Calculations on cubic boron arsenide (F4̄3m, No. 216) (in compression along [111], other stresses relaxed) with r2SCAN yield a relative volume change at 0.8% compressive strain of -0.7 %, a relative volume change at 2% compressive strain of -1.6 %, a relative volume change at 4% compressive strain of -3.2 %, a relative volume change at 6% compressive strain of -4.6 %, a relative volume change at 8% compressive strain of -6.1 % and a relative volume change at 10% compressive strain of -7.5 %.
With rev-vdW-DF2, we obtain for the band of the N-H stretch of weakly hydrogen-bonded NH bonded to two Si (one mode per cell) at the reacting site after the step N-H* + SiHCl3 → N-SiHCl2* + HCl on β-Si₃N₄(0001) with NH₂ and NH coverages of 6.0 and 6.0 nm⁻² (1.5 nm² cell) (remark: such values missed their lab check in r2SCAN+rVV10; the product may have lower forms) a harmonic frequency of 3360 cm⁻¹.
Calculations on an O atom (neighbours Zn at 1.99 Å (which has 3 O), In at 2.13 Å (5 O), In at 2.25 Å (6 O), In at 2.41 Å (5 O); 2.51 Å from the defect) at an O vacancy (charge 0; the missing O was bonded to 2 In and 2 Zn; nearest metals Zn at 1.6 Å, Zn at 1.7 Å, In at 2.0 Å, In at 2.3 Å and Ga at 3.3 Å) in amorphous In-Ga-Zn-O (In:Ga:Zn = 5:1:3) with r2SCAN (remark: such values missed their lab check; a learned potential made the glass; the structure isn't a minimum in HSE06) yield a nuclear quadrupole coupling constant C_Q of ¹⁷O of 5.51 MHz and an electric-field-gradient (EFG) asymmetry η of 0.28.
With rev-vdW-DF2, we obtain for SiI2OC(CH3)(CHC(CH3)(O)) adsorbed on Ni/Si-terminated NiSi(010) (axes b < a < c) a smallest bond length between C of the adsorbate and Si of the surface of 2.04 Å, a smallest bond length between O of the adsorbate and Si of the surface of 1.68 Å, a smallest bond length between C of the adsorbate and Ni of the surface of 2.23 Å, a nearest-neighbor distance from adsorbate Si to surface Si of 2.31 Å, a smallest bond length between I of the adsorbate and Ni of the surface of 2.74 Å and a max. C-C bond length (adsorbate) of 1.53 Å.
Calculations on carbon at the aluminum position next to zinc at the aluminum position in sapphire (alumina) (in its lowest form at each charge) with DD-r2SCAN (remark: not checked against measurements) yield a (0/-1) defect level above the top of the valence band of 6.10 eV, a linear pressure coefficient of ε(0/-1) − E_VBM of -8 meV/GPa and a pressure coefficient of the (0/-1) transition level relative to the conduction band, as depth below the CBM of 58 meV/GPa.
Calculations on a Ga atom (bonded to 4 O; 3.97 Å from the defect) at an O vacancy holding one H (charge +1; as H on metal; the missing O was bonded to 1 In and 2 Ga; nearest metals Ga at 1.9 Å, In at 2.2 Å, Ga at 2.3 Å, Ga at 3.1 Å and Ga at 3.7 Å) in amorphous ternary oxide containing indium and gallium in a mole ratio of 1 to 2 with LAK on r2SCAN geometries (remark: such values missed their lab check; a learned potential made the glass) yield a nuclear quadrupole coupling constant C_Q of ⁷¹Ga of 6.4 MHz.
With HSE06, we obtain for sulfur at the oxygen position next to an interstitial lithium atom in α-quartz silica (P3₂21, No. 154) (net spin 1 μB at charge 0 and 0 μB at charge -1) (remark: one charge is never the lowest (negative U)) a (0/-1) defect level above the top of the valence band of 5.43 eV and a (0/-1) defect level below the bottom of the conduction band of 2.39 eV.
Calculations on HfO₂/GaAs(110) interface with a nearby oxygen vacancy (0.8 Å into the amorphous HfO2 from interface 1, the upper (110) face of GaAs against HfO2, at a site bonded to 1 Ga + 2 Hf) with HSE06 (remark: one site in one model; one charge is only metastable; this method missed its lab check; includes rebonding) yield a Franck–Condon (vertical) charge transition level, +1 → 0, above the GaAs valence band edge of 0.35 eV, an E_rel (q: +1 → 0, after the vertical transition) of 0.63 eV and a 1D configuration coordinate offset ΔQ, charge states +1/0 of 4.8 amu^½ Å.
Calculations on Hf₀.₇₅Zr₀.₂₅O₂:Mg (Pca2₁, 3.12% cation-site substitution, 1.56% of O sites vacant for charge balance) (stress-free, one quasi-random Hf23Zr8MgO63 cell, uniform polarization reversal with the polar and spacer layers swapping roles) with r2SCAN+rVV10 (remark: not checked against measurements; another path to the same state is lower) yield a ferroelectric switching barrier of 100.5 meV per formula unit.
Calculations on antipolar orthorhombic (Pbca) HfO2 with Y on 6.25% of the cation sites and P on 6.25% of the cation sites (stress-free, one quasi-random Hf28Y2P2O64 cell) with LDA (remark: not checked against measurements) yield a theoretical band-gap energy (counting any defect levels) of 3.75 eV.
Calculations on the etch step (*Ge)2(*GeH)GeBr + HCl(g) → (*Ge)2GeBrCl + *GeH2 (HCl breaking the Ge-Ge dimer bond) on Ge(100)-(2×1), with one H on each dimer atom (1.28 nm² cell) with transition-state theory on RPBE//r2SCAN+rVV10 (remark: r2SCAN+rVV10 missed its lab check on barriers; a lower path may exist) yield a log₁₀ of the barrier-crossing rate (s⁻¹ per free site) from the gas phase at 25 °C and 1 Torr of -25.0, a log₁₀ of the barrier-crossing rate (s⁻¹ per free site) from the gas phase at 250 °C and 1 Torr of -12.9 and a log₁₀ of the barrier-crossing rate (s⁻¹ per free site) from the gas phase at 600 °C and 1 Torr of -6.3.
Calculations on the wet-etch step in which liquid water breaks the Si-C bond of SiF₃-CH₂Si(OH)₃ (cluster model for SiC or SiCO) (3 further explicit waters, in pure water, an alternative to the lowest path found, associative path) with PBE0-D3(BJ)/SMD//B3LYP-D4 (remark: this method missed its lab check) yield a Δ‡G at 25 °C (greatest increase from the reactants or any preceding local minimum) of 148.0 kJ mol⁻¹.